According to optB86b-vdW, Mg2Si2PSb3 (space group C2) has a formation energy from the elements of -0.11 eV atom⁻¹.
Measurements on Al4C3 (R-3m) find a formation enthalpy of -208 kJ/mol (trigonal, 298.15 K). At the MACE-MPA-0 (machine-learned potential) level, rhombohedral aluminum carbide shows a formation energy from the elements of -0.13 eV atom⁻¹.
Experiment gives BaO2 (I4/mmm) a formation enthalpy of -629.7 kJ/mol (298 K). At the RPA@r2SCAN level, BaO2 (space group Cmcm) (remark: doubtful: it includes the strain energy of another functional's geometry) shows a formation energy from the elements of -2.05 eV atom⁻¹.
At the HSE06 level, CaYPtGa (space group Amm2) shows a formation energy from the elements of -0.88 eV atom⁻¹.
According to r2SCAN+SOC, Mg3Sc2Au2Zn (space group P-4m2) (remark: doubtful: it includes the strain energy of another functional's geometry) has a formation energy from the elements of -0.54 eV atom⁻¹.
According to optB88-vdW, La4N3 (space group Pm-3m) has a formation energy from the elements of -1.33 eV atom⁻¹.
At the r2SCAN-L level, MnRhPtAl (space group F-43m) shows a formation energy from the elements of -0.77 eV atom⁻¹.
According to MS2, Ti2MoCu6 (space group P6/mmm) has a formation energy from the elements of -0.03 eV atom⁻¹.
According to HSE06, Ga2Al2N3As (space group Cm) has a formation energy from the elements of -0.52 eV atom⁻¹.
According to LAK, BiGaO3 (space group R3c) (remark: doubtful: it includes the strain energy of another functional's geometry) has a formation energy from the elements of -1.72 eV atom⁻¹.
According to r2SCAN, Ti2ZnSn (space group I4/mmm) has a formation energy from the elements of -0.33 eV atom⁻¹.
According to HSE06, Hf3TiN4 (space group I4/mmm) has a formation energy from the elements of -1.76 eV atom⁻¹.
According to PBEsol, ScNaO2 (space group R-3m) has a formation energy from the elements of -2.68 eV atom⁻¹.
According to r2SCAN, AuAg2In (space group Pmmm) has a formation energy from the elements of -0.11 eV atom⁻¹.
According to LDA, Hf2Cl4I3Br (space group P1) (remark: doubtful: it includes the strain energy of another functional's geometry) has a formation energy from the elements of -1.71 eV atom⁻¹.
According to LDA, OsTlOCl4 (space group C2/m) (remark: doubtful: it includes the strain energy of another functional's geometry) has a formation energy from the elements of -1.02 eV atom⁻¹.
At the WC level, ordered Hg0.75Zn0.25Se0.25S0.25Te0.5 (space group Amm2) shows a formation energy from the elements of -0.24 eV atom⁻¹.
At the r2SCAN level, LiCdSb (space group P63mc) shows a formation energy from the elements of -0.44 eV atom⁻¹.
According to PBEsol, MgCdZnSe3 (space group R3m) has a formation energy from the elements of -0.80 eV atom⁻¹.
According to PBEsol, BaCaZn2Al2 (space group P-3m1) has a formation energy from the elements of -0.25 eV atom⁻¹.
At the HSE06 level, Mg2IrCuN2 (space group Pmmm) shows a formation energy from the elements of -0.11 eV atom⁻¹.
At the r2SCAN level, Sr4Ir4CdInSi2 (space group I4mm) shows a formation energy from the elements of -0.56 eV atom⁻¹.
At the PBEsol level, TaMn (space group Pm-3m) shows a formation energy from the elements of -0.28 eV atom⁻¹.
According to RPA@r2SCAN, RbGaH4 (space group F-43m) has a formation energy from the elements of -0.21 eV atom⁻¹.
At the MACE-MPA-0 (machine-learned potential) level, SnPbGe2 (space group Pmc2_1) shows a formation energy from the elements of 0.13 eV atom⁻¹.
At the HSE06 level, Al2C (space group P-3m1) shows a formation energy from the elements of 0.26 eV atom⁻¹.
According to SCAN, MgYNiCu (space group F-43m) has a formation energy from the elements of -0.24 eV atom⁻¹.
According to GAM, BaNiGe (space group Pnma) has a formation energy from the elements of -0.17 eV atom⁻¹.
At the r2SCAN level, Bi4Se3STe2 (space group Pm) (remark: doubtful: it includes the strain energy of another functional's geometry) shows a formation energy from the elements of -0.33 eV atom⁻¹.
At the PET-MAD-S 1.6 (machine-learned potential) level, HgCd2S2Te (space group P3m1) shows a formation energy from the elements of -0.54 eV atom⁻¹.
According to PBEsol, In4P3Sb (space group P3m1) has a formation energy from the elements of -0.13 eV atom⁻¹.
At the SCAN level, NaFeO6I (space group P312) (remark: doubtful: it includes the strain energy of another functional's geometry) shows a formation energy from the elements of -1.13 eV atom⁻¹.